Calculated properties

gaseous CF3CH2OCF2CHF2 (name: 1,1,2,2-tetrafluoroethyl 2,2,2-trifluoroethyl ether) was studied in binary-encounter-Bethe (BEB) theory on G0W0 levels//ωB97X-D3(BJ) (remark: not checked against measurements), where its electron energy at the ionization cross section maximum equals 112 eV.

Within HSE06-D3(BJ)//r2SCAN+rVV10 with a CCSD(T) cluster correction, the reaction H* + H* → H2(g) (recombinative desorption) at the two atoms of the upper terrace's last dimer (Si-H and Ge-H) on stepped Si(001)-2x1:H surface, SB steps, rebonded edge structure (periodic surface cell, 4.73 nm²) (remark: r2SCAN+rVV10 missed its lab check on barriers) is found to have an activation energy barrier (Ea) of 2.43 eV and a reverse activation barrier measured from the adsorbed final state of 0.69 eV.

Within LAK on r2SCAN geometries, AlAs (F-43m) with Be on 3.12% of the Al sites (6.8×10²⁰ cm⁻³) (periodic array of neutral dopants, at the undoped r2SCAN lattice, no spin-orbit coupling) (remark: the same calculation in HSE06 missed its lab check) is found to have a hole optical mass from rigid-band filling of the pure host to the same carrier concentration of 0.568 m₀ and an unscreened plasmon energy of the undoped host at matched hole density in the rigid-band approximation (RBA) of 1.29 eV.

Within r2SCAN with semicore states, an O atom (bonded to 4 Zn at 1.88 to 1.98 Å) in amorphous oxide of In and Zn in the atomic ratio 1:3 (no defects, quench #6) (remark: such values missed their lab check; a learned potential made the glass) is found to have a ¹⁷O QCC (C_Q) of 1.09 MHz.

polar orthorhombic HfO₂ whose cation sites are 3.12% La and 3.12% Y, with 1.56% of the O sites vacant to compensate (all stresses relaxed to zero, one SQS model Hf₃₀LaYO₆₃, homogeneous (not domain-wall) switching with polar and spacer layers swapped) was studied in r2SCAN+rVV10 (remark: another path to the same state is lower), where its saddle-point volume per cation site equals 35.71 Å^3 and its computed bandgap energy (at the transition state) equals 4.05 eV.

Within harmonic transition-state theory on optB88-vdW//rev-vdW-DF2, the dissociation of adsorbed CH₃CH₂OH into CH₃CH₂O* and H* on Ru(0001) bearing 1.3 2,4-dimethylpentadienyl per nm² (1.59 nm² cell, dmpd: 2,4-dimethylpentadienyl) (remark: the same calculation in rev-vdW-DF2 missed its lab check on clean surfaces' barriers) is found to have a log₁₀ of the forward rate constant kf (s⁻¹) at 200 °C of 8.2, a log₁₀ of the forward rate constant kf (s⁻¹) at 300 °C of 9.0, a log₁₀ of the forward rate constant kf (s⁻¹) at 400 °C of 9.6 and a log10 of the reverse rate constant in s⁻¹ at 300 °C, per site at unit coverages of 3.2.

Te on Si's site next to Zn on Si's site in diamond cubic Si (space group Fd-3m) (charge +1, spin 1/2, about Cs symmetry, nucleus: Si with 4 Si at 2.35 to 2.36 Å, 3.79 Å from the atom with the most spin, mean of 2 alike) was studied in DD-PBE0 on HSE06 geometries (remark: probably depends on the cell's size; the isotropic part lacks core polarization), where its isotropic HFCC of ²⁹Si equals -4.38 MHz and its anisotropic HF interaction constant b for ²⁹Si (defined by A∥ = a + 2b) equals -2.81 MHz.

Within r2SCAN on r2SCAN+rVV10 geometries, an N atom (bonded to 2 C and Ta; one of 3 alike) of intact adsorbed Ta(NMe2)5 on dehydrated amorphous SiO₂ surface exposing strained silicon atoms and bearing 1.4 free OH groups per square nanometer (surface concentration Γ = 0.69 nm⁻²) (remark: one small patch, and a learned potential made the glass; the surface is metastable, as it has a lower form; at best metastable, as a reacted form is lower) is found to have a Bader charge on N in the ground state of -1.25 e, a Bader charge on core-ionised N, counting the hole's positive charge of -1.19 e, an increase in the adsorbate's Bader electron population with the core hole (an overestimate of the charge transfer) of 0.11 and a spread of the N 1s initial-state shifts across like atoms (highest minus lowest) of 0.20 eV.

Within r²SCAN, a Zn atom (neighbours O at 1.89, 1.90, 1.91 and 2.26 Å; nearest metal Zn at 2.89 Å; 2.17 Å from the defect) at interstitial H (charge +1; as a hydroxyl; nearest metals Zn at 2.2 Å, Zn at 2.4 Å, Zn at 2.4 Å, Zn at 2.7 Å and In at 2.7 Å) in amorphous oxide of In and Zn in the atomic ratio 1:5 (remark: not checked against measurements; a learned potential made the glass; includes a lasting rearrangement of the glass; without the cell's charged background, about 0.2 eV higher per unit of positive charge; with the core hole its sign may differ) is found to have an initial-state zinc 1s core-electron binding energy minus its mean value in the film without defects of 0.46 eV and an initial-state chemical shift of the Zn 1s XPS binding energy from the same atom's defect-free value of 0.87 eV.

Within TASK, oxygen interstitial near the interface between monoclinic HfO₂(001) and amorphous SiO₂ (in monoclinic-phase HfO₂ at 0.1 Å from interface 1, the +2 state bonding to 1 O and the -2 state to 2 Si) (remark: one site in one model; includes a wider rearrangement of the stack; the defect moves or rebonds away from this site; not converged with the cell's size; its depth differs with its charge; the same calculation in HSE06 missed its lab check) is found to have an Et − EV (+2/-1, m-HfO₂) of 1.45 eV.

Within PBE0-D3(BJ)/SMD//B3LYP-D4, the aqueous Al(OH)₂(H₂O)-NHAl(OH)₂(H₂O) + HBr reaction (Al–N cleavage, AlN cluster model) (route starting with metal binding of the new group, in 1 M pre-associated etchant with 3 extra explicit solvent waters) (remark: this method missed its lab check; the change with temperature is unreliable; the metal has fewer neighbors than in many solids, so may react far more easily than its film; the metal may hold too few waters; ωB97M-V's barriers on metals are below measured ones; forms with a further bridge, which can be much lower, were left out) is found to have a lg(k/s⁻¹) per bond from Eyring theory at 80 °C and c(preassociated etchant) = 1 mol/L of 1.6.

Within HSE06, a Zn substitutional on Zr in baddeleyite (ZrO₂) (charge -1, spin 1/2, about C1 symmetry, nucleus: O with 3 Zr at 2.15 to 2.24 Å and 1 Zn at 2.34 Å, 2.61 Å from the atom with the most spin) (remark: this charge is never the stable one) is found to have a Fermi contact hyperfine coupling a_iso of ¹⁷O of -7.95 MHz, an anisotropic ¹⁷O hyperfine coupling constant b (A∥ = a + 2b) of -7.02 MHz, a ¹⁷O quadrupole coupling constant of -0.96 MHz, an asymmetry parameter η of 0.49, a ∫(ρ↑ − ρ↓) dV over the atom's Voronoi cell of 0.039 electrons and a s-orbital spin population in the atom's PAW sphere of 0.001 electrons.

a single Ir adatom at a close-packed step of Pt(100) was studied in transition-state theory on PBEsol with r2SCAN+rVV10's prefactor (remark: the same calculation in r2SCAN+rVV10 missed its lab check on barriers; the adatom is metastable, as it's lower once it enters or rearranges the surface; functionals disagree on its spin), where its hopping rate per path for step descent at 25 °C equals 2.3e-15 s⁻¹, its hopping rate per path for step descent at 100 °C equals 6.1e-10 s⁻¹, its hopping rate per path for step descent at 250 °C equals 0.00095 s⁻¹ and its hopping rate per path for step descent at 400 °C equals 2.6 s⁻¹.

Within DD-r2SCAN, a Li substitutional on Al paired with a Hf substitutional on Al in AlN (minimum-energy configuration at every charge state) (remark: not checked against measurements) is found to have a relaxation volume ΔV_rel of the 0 charge state of 10.4 Å^3, a slope of the defect formation energy versus biaxial strain in the (001) plane (tensile positive) for charge state 0 of -330 meV/%, a minimum ∂E_form/∂ε over orientations, uniaxial tension along [100] with lateral relaxation, charge state 0 of -128 meV/% and a dE_f/dε for uniaxial stress ∥ [100] (ε > 0 in tension, q = 0, max. over orientations) of -106 meV/%.

Within harmonic transition-state theory on optB88-vdW//rev-vdW-DF2, the dissociation of adsorbed CH₃OH into adsorbed CH₂OH and H on O-precovered Mo(110) (8.0 O atoms per nm²) (cell cross-section 1.12 nm^2) (remark: the same calculation in rev-vdW-DF2 missed its lab check on clean surfaces' barriers; any barrier to entering the layer is left out) is found to have a log10 of the reactive sticking probability at 300 °C, assuming no blocking by the layer of -6.2.

the elementary step SiBr₂N(CH₃)₂* → SiBrN(CH₃)₂* + Br* on the Si-terminated (210) surface of HfSi (cell with b < c < a) was studied in optB88-vdW//rev-vdW-DF2 (remark: the same calculation in rev-vdW-DF2 missed its lab check; a bond is so stretched that an adsorbate may be little more than its pieces; no saddle was found on the path), where its forward barrier on the proposed reaction coordinate, measured from the adsorbed reactant equals 0.01 eV.

Within r2SCAN molecular dynamics, the recoil ejection of Cu from the surface of initially clean Cu(111) with 9.1 Cl atoms added per nm² (Cu launched straight out along the surface normal, 9×Cu-Cu + 3×Cu-Cl bonds, 1.60 Å under the highest atom, A = 0.66 nm², T = 0 K) (remark: not checked against measurements) is found to have an estimated outward translational energy of the desorbed Cu atom after a recoil of 7.485 eV of 0.49 eV and an estimated outward translational energy of the desorbed Cu atom after a recoil of 8.385 eV of 1.61 eV.

Within harmonic transition-state theory on rev-vdW-DF2, the decomposition of chemisorbed or physisorbed CH₃NHC to surface-bound CH₂NHC and H on Co/Si-terminated CoSi₂(110) (remark: this method missed its lab check on barriers) is found to have a log₁₀ of the forward rate constant kf (s⁻¹) at 200 °C of 0.4, a log₁₀ of the forward rate constant kf (s⁻¹) at 300 °C of 2.4, a log₁₀ of the forward rate constant kf (s⁻¹) at 400 °C of 3.8 and a log10 of the reverse rate constant in s⁻¹ at 300 °C, per site at unit coverages of 5.2.

The band of the symmetric Al-C stretch of CH3 bonded to Al (mixed with the rock of CH3 bonded to Al; one mode per cell) at the reacting site before the step O-H* + O-AlMe2* → (O)2AlMe* + CH4 (earlier: AlMe3 monomer binds at O-H and loses Me as CH4) on amorphous InGaZnO₄ with 6.9 OH/nm² (supercell cross-section 1.2 nm²) was studied in r2SCAN+rVV10 (remark: not checked against measurements; one small patch, and a learned potential made the glass; noisy force constants), where its surface-normal component of the infrared intensity per cell equals 0.8 km/mol.

Within rev-vdW-DF2//r2SCAN+rVV10, the reaction N2H4(g) → NH2* + NH2* (dissociative adsorption; NH2 goes to the N atom and NH2 to the In atom) at two bonded surface atoms (bare In and bare N) on clean (101̄0) face of InN (periodic surface cell, 1.61 nm²) (remark: r2SCAN+rVV10 missed its lab check on barriers; a higher saddle may lie on the way) is found to have a barrier height referenced to the adsorbed state of 3.18 eV, an apparent barrier referenced to separated reactants of 1.44 eV and a reverse activation barrier Ea(rev) of 3.42 eV.

interstitial Si near the interface of SiO2 on Si3N4 (6.6 Å into the amorphous Si3N4 from interface 2, bonded to 4 N at charge +4, bonded to 1 H + 2 N + 1 Si at charge -2) was studied in HISS (remark: one site in one model; includes a wider rearrangement of the stack; its rebonding leaves an atom further out short of a bond; the defect moves or rebonds away from this site; not converged with the cell's size; the same calculation in HSE06 missed its lab check), where its effective correlation energy U (negative for negative-U behavior), charge state +3 equals -0.77 eV.

An O atom (bonded to 3 Al at 1.72 to 1.91 Å; 4.0 Å from the defect's centre; 3.4 Å into the amorphous Al2O3 from the interface at the N face (000-1) of GaN) at interstitial H (charge -1; 5.2 Å into the amorphous Al2O3 from the interface at the Ga face (0001) of GaN) in a stack of Al2O3 on GaN(0001) was studied in HSE06 ΔSCF (remark: atoms' shifts narrowly missed their lab check; one small model of the interface; the glass has partly ordered; atoms move off their sites), where its change in the same atom's O 1s binding energy on introducing the defect equals -1.32 eV.

Within r2SCAN+rVV10, a surface O atom (bonded to H and 2 Hf, and to Ta of the adsorbate; donating an H bond to O; 0.5 Å below the adsorbate-free surface's top heavy atom) beside the adsorbed product of the step O-H* + Ta(NMe2)5 → O-Ta(NMe2)4* + HNMe2 on hydroxylated monoclinic HfO2(001), with 7.6 bridging OH per nm² (coverage 0.95 per nm²) (remark: the product may have lower forms) is found to have a bond length d(O-H) of 0.97 Å, a d_min(O–Hf) of 2.21 Å, a d_max(O–Hf) of 2.25 Å, a r(O_surf–Ta_ads) of 2.37 Å and a H···acceptor distance of the hydrogen bond donated to O of 1.95 Å.

the gas-phase ligand exchange MoO2Cl2 + BBr3 → MoO2BrCl + BBr2Cl was studied in CCSD(T)//ωB97X-D3(BJ) (remark: not checked against measurements; its basis overbinds saddles with such heavy atoms, so the barrier is probably too low), where its TS enthalpy at 298 K relative to separated reactants (singlet pathway, step 2 of 2) equals 14.0 kJ/mol.

Sr,W-codoped polar orthorhombic ZrO₂ (Pca2₁) with 6.25% Sr and 6.25% W on the cation sites (cell relaxed to zero stress, single Zr₂₈Sr₂W₂O₆₄ SQS, all units switched together through Pbcm, oxygen penetrating the cation planes) was studied in r2SCAN+rVV10, where its mean anion–cation relative displacement equals 0.724 Å and its Z* of an anion averaged over its travel equals -2.01 e.

Interstitial F (Fᵢ) diffusion in V (space group Im3̄m, no. 229) (at 1 bar F₂, assuming a dilute solution and no compound formation) was studied in r2SCAN + harmonic transition-state theory (remark: not checked against measurements; run without spin, though r2SCAN would give the crystal moments; beyond the dilute limit, so only a formal value), where its log₁₀ of the permeability Φ (atoms m⁻¹ s⁻¹) at 100 °C equals 42.2, its log₁₀ of the permeability Φ (atoms m⁻¹ s⁻¹) at 400 °C equals 31.3 and its log₁₀ of the permeability Φ (atoms m⁻¹ s⁻¹) at 800 °C equals 26.4.

the reaction RhCl(CO)2* → Rh(CO)2* + Cl* on Rh(111) precovered with 11.9 Al per nm² (1.01 nm² cell) was studied in r2SCAN+rVV10//rev-vdW-DF2 (remark: the same calculation in rev-vdW-DF2 missed its lab check on clean surfaces' barriers; the search may have missed a lower arrangement of the layer; the slab's lower magnetic state isn't used), where its ETS − E(gas-phase reactant) equals -4.39 eV and its transition-state energy relative to that on the clean surface, both referenced to the gas phase equals -0.51 eV.

the reaction Ni(iPr-dad)2* → Ni(CH3CH(CH3)NCHCHNC(CH3)CH3)(iPr-dad)* + H* on Ni/Si-terminated NiSi(111) precovered with 3.9 Cl per nm² (1.54 nm² cell, iPr-dad: 1,4-diisopropyl-1,4-diazabutadiene) was studied in harmonic transition-state theory on r2SCAN+rVV10//rev-vdW-DF2 (remark: the same calculation in rev-vdW-DF2 missed its lab check on clean surfaces' barriers; includes a transfer of charge that depends on the cell, and is probably overstated; the layer rearranges into a higher form than its reference, and a lower one may exist; the search may have missed a lower arrangement of the layer; may be too fast, as any rise to the separated fragments isn't counted), where its log₁₀ of the forward rate constant kf (s⁻¹) at 200 °C equals 10.4, its log₁₀ of the forward rate constant kf (s⁻¹) at 300 °C equals 10.6 and its log₁₀ of the forward rate constant kf (s⁻¹) at 400 °C equals 10.8.

Within r2SCAN ΔSCF, a Ga atom (with a share of the trapped electrons; neighbours O at 1.84, 1.93 and 2.10 Å; nearest metal Ga at 2.49 Å; 1.67 Å from the defect) at an O vacancy (charge 0; the missing O was bonded to 3 Ga; nearest metals Ga at 1.2 Å, Ga at 1.7 Å, Ga at 2.6 Å, Ga at 3.1 Å and Ga at 3.1 Å) in amorphous oxide of Ga and Zn in the atomic ratio 5:1 (remark: not checked against measurements; a learned potential made the glass; includes a lasting rearrangement of the glass) is found to have a Ga 2p core-level binding energy shift relative to the Ga average in the defect-free film of -0.22 eV.

Sc-W co-doped Pbcn Hf₀.₅Zr₀.₅O₂ (12.5 cat.% Sc, 6.25 cat.% W) (cell and ions relaxed to zero stress, single Hf₁₃Zr₁₃Sc₄W₂O₆₄ SQS cell) was studied in r2SCAN+rVV10, where its effective CN of Sc equals 5.7, its mean bond distance of Sc to its bonded neighbours equals 2.102 Å, its effective CN of Hf equals 5.7, its mean bond distance of Hf to its bonded neighbours equals 2.075 Å, its effective CN of Zr equals 5.7 and its mean bond distance of Zr to its bonded neighbours equals 2.091 Å.

Within RPBE ΔSCF on r2SCAN+rVV10 geometries, an In atom (in C2H6In; bonded to 2 C, and to 2 O of the surface) of the adsorbed product of the step O-H* + InMe3 → O-InMe2* + CH4 on O/TiN(111) (1 ML in bulk-continuation N sites, 1/3 of the O present as OH) (surface concentration Γ = 1.08 nm⁻²) (remark: its lab check passed, but had no case like this; an idealized termination; its calibration, in a metal, may not carry over; the product may have lower forms) is found to have an In 3d5/2 core-level binding energy relative to EF (calibrated against one experimental peak) of 445.10 eV.

Interstitial P (Pᵢ) diffusion in TiSi₂ (space group Fddd, no. 70) (stable configuration: substitutional P plus the Si it ejects, parallel to [100], the direction of highest diffusivity, shortest cell edge a, longest c) was studied in PBEsol + harmonic transition-state theory on rescaled r2SCAN geometries and vibrations (remark: not checked against measurements; the lowest interstitial has a host atom off its site, which may take a high barrier to reach; in the undisturbed crystal it would dissolve less, bind to vacancies more strongly and perhaps move faster; one saddle of the network is mostly a move of host atoms, with an assumed prefactor; an unconverged hop may be higher; most of the impurity would be trapped at vacancies, so a measured diffusivity would be lower), where its log10 of the diffusion coefficient in m²/s at 100 °C equals -12.9, its log10 of the diffusion coefficient in m²/s at 400 °C equals -10.7, its log10 of the diffusion coefficient in m²/s at 800 °C equals -9.9 and its apparent activation energy of the diffusion coefficient at 400 °C equals 0.34 eV.